Calculations on the Ba-Mg-Ga compound BaMg14Ga (space group Amm2) (-1% biaxial strain in the (010) plane) with vdW-DF yield an electronic DOS in a window of about ±0.4 eV centered on the Fermi energy of 0.455 states/eV per atom. Calculations on the magnesium cadmium zinc oxide MgCdZnO3 (space group P2_1) with MACE-MPA-0+D3(BJ) (machine-learned potential) yield a softest optical mode frequency at q = 0 (negative if unstable) of 51.16 cm^-1. With PBEsol, we obtain for GeO2 (germania) (space group P6_222) (on the lattice of TiO2) a mean nearest-neighbour (NN) spacing of 1.806 Å and an average Ge-site bond length (4 nearest neighbors) of 1.806 Å. With PBEsol, we obtain for Ti2N2O (space group Cmc2_1) a Hill shear modulus of 28.02 GPa, a Young's modulus (Voigt–Reuss–Hill average) of 77.07 GPa, a Poisson's ratio (Hill) of 0.376, a polycrystalline longitudinal sound velocity of 7.012 km s⁻¹ and a v_t (polycrystal) of 3.131 km s⁻¹.